DFT results

Compound, Space group, System, Theory, Remark, Result, measured
CuH2Li, "P6_3/mmc, #194", -, MACE-MPA-0 (machine-learned potential), -, volume 7.6 Å³/atom, -
ordered AlAs0.75P0.25, "P3m1, #156", -, GW (G0W0@PBE), -, computed band gap 2.32 eV, -
InTe, P-6m2, -1.5% biaxial strain in the (0001) plane, PBE+D3(BJ), without LO-TO splitting, highest zone-center phonon 208 cm-1, -
ordered In0.5Al0.5Sb, "P3m1, #156", (0001)-plane biaxial strain: +2.4%, hybrid DFT (HSE06), -, computed band gap 0.59 eV, -
ordered RbI0.5Br0.5, "P4/mmm, #123", -, DFT-PBE, -, bulk modulus 12 GPa, -
ordered Si0.5Ge0.5, "P-6m2, #187", -, GW (G0W0@PBE), -, computed band gap 0.93 eV, "Si0.5Ge0.5 (alloy, amorphous): optical gap 1.45 eV (film, hydrogenated a-Si,Ge:H, about 50 at.% Ge, glow discharge, Tauc plot)"
anatase HfO2, -, at 9 GPa, DFT (r2SCAN), doubtful, enthalpy relative to the fluorite structure 118.0 meV/atom, -
ZnIn2Te4, I-4, +0.5% biaxial strain in the (001) plane, HSE06@PBE, -, computed smallest direct gap 1.658 eV, unstrained ZnIn2Te4 (I-4): smallest direct gap 1.87 eV (reflectivity)